Calculated properties

[HSE06 hybrid DFT] AlScGa4Y2N8 [Amm2, no. 38], uniaxial strain ∥ [001]: -2%: longest center-to-vertex distance in the Sc coordination polyhedron = 2.099 Å
[r2SCAN meta-GGA] Ir3Ru3ZrHf2Sc3 [Imm2, no. 44], -1.5% (010) biaxial strain: longest center-to-vertex distance in the Sc coordination polyhedron = 2.816 Å, lattice strain perpendicular to the (010) planes = 1.257 %
[r2SCAN meta-GGA] TaScC2 [Pmmn, no. 59]: longest center-to-vertex distance in the Sc coordination polyhedron = 2.364 Å
[r2SCAN meta-GGA] ScRuZn5 [P4/mmm], +2.4% biaxial strain in the (001) plane (remark: doubtful): longest center-to-vertex distance in the Sc coordination polyhedron = 3.142 Å
[r2SCAN meta-GGA] Sc2In2Al3N7 [Cm], -2.4% uniaxial strain along [010]: longest center-to-vertex distance in the Sc coordination polyhedron = 2.344 Å, strain averaged over the two transverse directions = 0.819 %
[r2SCAN meta-GGA] Sc4TeS2 [Cmcm], +1% biaxial strain in the (010) plane: longest center-to-vertex distance in the Sc coordination polyhedron = 2.606 Å, lattice strain perpendicular to the (010) planes = -1.198 %
[r2SCAN meta-GGA] Sc4P3S [Cmmm, no. 65]: longest center-to-vertex distance in the Sc coordination polyhedron = 2.675 Å
[r2SCAN meta-GGA] SnSc4Se3 [Cmmm, no. 65]: longest center-to-vertex distance in the Sc coordination polyhedron = 2.827 Å
[r2SCAN+D3(BJ)] Sc2Bi2Sb2Te9 [Cm], at 1 GPa: longest center-to-vertex distance in the Sc coordination polyhedron = 3.005 Å, volumetric change = -3.159 %
[HSE06 hybrid DFT] B-type Sc2O3 [C2/m, no. 12], P = 6 GPa: longest center-to-vertex distance in the Sc coordination polyhedron = 2.342 Å, volumetric change = -2.942 %
[r2SCAN meta-GGA] BaScCuSe3 [Cmcm], +1.5% uniaxial strain along [100]: longest center-to-vertex distance in the Sc coordination polyhedron = 2.783 Å, strain averaged over the two transverse directions = -0.373 %